ordered SnS$_{1.5}$Se$_{0.5}$ (Cm), 2D sheet, 2-layer-thick film
functional: r2SCAN+D3(BJ)
remark: doubtful
conduction-band effective mass: 0.38 m_e

PNbO4 (Pna21)
functional: DFT (PBEsol)
conduction-band effective mass: 0.87 m_e

high quartz (SiO$_2$)
functional: r2SCAN meta-GGA
conduction-band effective mass: 0.52 m_e
observed: SiO2 (amorphous): electron mass 0.5 m_e (film, tunnelling effective mass, thermally grown thin oxide, Fowler-Nordheim tunnelling)

Na$_2$TeO$_3$ (P$\bar{3}$)
functional: r2SCAN meta-GGA
conduction-band effective mass: 1.09 m_e

CsAg$_2$Cl$_2$I (P2$_1$/m)
functional: DFT (PBEsol)
conduction-band effective mass: 0.41 m_e

PbHg$_2$SeTe$_2$ (Cm)
functional: r2SCAN meta-GGA
conduction-band effective mass: 0.18 m_e

Cs3Mg3Br5Cl4 (P-1)
functional: r2SCAN meta-GGA
conduction-band effective mass: 0.41 m_e

ordered CdZnSn$_{0.5}$Ge$_{0.5}$O$_4$ (Pmm2)
functional: PBE+D3(BJ)
conduction-band effective mass: 0.15 m_e

LuInAl2O6 (R3)
functional: r2SCAN meta-GGA
conduction-band effective mass: 0.39 m_e

beta-TeO$_2$ (Pbca)
functional: PBE+D3(BJ)
conduction-band effective mass: 0.51 m_e

CdH2O2 (P-3m1), sheet, 3 layers
functional: rev-vdW-DF2
conduction-band effective mass: 0.31 m_e

Mg$_2$Cd$_4$SSe$_5$ (P3m1)
functional: PBE+D3(BJ)
conduction-band effective mass: 0.11 m_e

LaYSc$_2$O$_6$ (Cm)
functional: DFT (PBEsol)
conduction-band effective mass: 1.35 m_e

SrPbZrTiO6 (I-4)
functional: DFT (PBEsol)
conduction-band effective mass: 0.79 m_e

ordered Sn$_{0.5}$Si$_{0.25}$Ge$_{0.25}$SSe (C2)
functional: DFT (PBEsol)
conduction-band effective mass: 0.28 m_e

BaPbSSe (R3m)
functional: DFT (PBEsol)
conduction-band effective mass: 0.25 m_e

ordered Na$_{0.5}$Li$_{0.5}$H$_2$N (Fdd2)
functional: PBEsol+D3(BJ)
conduction-band effective mass: 0.45 m_e

CdZn3O4 (Amm2)
functional: PBE+U
conduction-band effective mass: 0.18 m_e

Ag$_6$AsPS$_6$ (R3)
functional: DFT (PBEsol)
conduction-band effective mass: 0.45 m_e

Cs$_3$HF$_2$ (Immm)
functional: r2SCAN meta-GGA
remark: doubtful
conduction-band effective mass: 0.68 m_e

Sc$_2$InCu$_3$O$_6$ (C2/m)
functional: r2SCAN meta-GGA
conduction-band effective mass: 0.75 m_e

MoTeSe, sheet
functional: GLLB-SC
conduction-band effective mass: 0.57 m_e

ordered Mg$_{0.5}$Hg$_{0.5}$S (P$\bar{4}$m2)
functional: PBEsol+D3(BJ)
conduction-band effective mass: 0.16 m_e

ordered InSe$_{0.5}$S$_{0.5}$ (R3m), 2D sheet, number of layers: 1
functional: DFT-LDA
conduction-band effective mass: 0.19 m_e

Rb$_4$PdPtC$_4$ (C2/m)
functional: DFT (PBE)
remark: doubtful
conduction-band effective mass: 0.37 m_e

Al$_4$In$_2$As$_5$P (Cm)
functional: DFT (PBEsol)
conduction-band effective mass: 0.07 m_e

ordered Cd$_{0.5}$Zn$_{0.5}$Cl$_2$ (P2/m)
functional: DFT-LDA
conduction-band effective mass: 0.34 m_e

Ga$_2$AlAs$_2$Sb (Pmn2$_1$)
functional: DFT (PBEsol)
conduction-band effective mass: 0.04 m_e

CdYO2Br (P21/m)
functional: DFT (PBEsol)
conduction-band effective mass: 0.40 m_e

Cd2HgZn2Se3S2 (Cm)
functional: DFT (PBE)
conduction-band effective mass: 0.06 m_e

Ga2TeSe (P-3m1)
functional: r2SCAN+D3(BJ)
remark: doubtful
conduction-band effective mass: 0.14 m_e

ordered SnS$_{0.5}$Se$_{1.5}$ (Cm)
functional: PBEsol+D3
remark: doubtful
conduction-band effective mass: 0.33 m_e